Simulation summary

Formula  Space group  System  Functional  Remark  Result
Ge(100)(2×1) with two H atoms per dimer (one on each Ge)  -  etch step (*Ge)GeF3 + HF(g) + NH3(g) → *GeH + GeF4(g) + NH3(g) (HF breaking the last Ge-Ge back bond, with NH3 as the proton's relay; once the site has reacted with 2 HF), cell area 1.28 nm²  r2SCAN+rVV10  its k-points omit Γ, so the gap may be too wide  highest occupied level of the slab (before the step, relative to vacuum) -5.47 eV; lowest unoccupied level of the slab (before the step, relative to vacuum) -3.99 eV
diamond (carbon)  -  Cd_C, charge 0, spin 1, about C3v symmetry, nucleus: C with 4 C at 1.51 to 1.55 Å, 2.28 Å from the atom with the most spin, mean of 3 alike  PBEsol on HSE06 geometries  -  isotropic ¹³C hyperfine coupling a 11.2 MHz; axial ¹³C hyperfine coupling b (A∥ = a + 2b) 1.87 MHz; net spin on the atom (in its Voronoi cell) 0.028 electrons
monoclinic zirconia  P21/c, #14  Y_Zr-Ta_Zr pair, charge -1, spin 1/2, about C1 symmetry, nucleus: Zr with 7 O at 2.05 to 2.28 Å, 3.43 Å from the atom with the most spin  PBEsol on HSE06 geometries  hardly checked against measurements for such a metal; the isotropic part lacks core polarization  axial ⁹¹Zr hyperfine coupling b (A∥ = a + 2b) 0.74 MHz
*CF3C(O)O → *CF2C(O)O + *F on Ir(111) predosed with oxygen to 5.8 atoms nm⁻²  -  supercell area of 1.03 nm²  optB88-vdW//rev-vdW-DF2  the same calculation in rev-vdW-DF2 missed its lab check on clean surfaces' barriers  activation barrier from the adsorbed reactant 2.11 eV; reverse activation barrier from the separately adsorbed products 1.47 eV; energy of the transition state less that on the clean surface, both relative to the gas 0.76 eV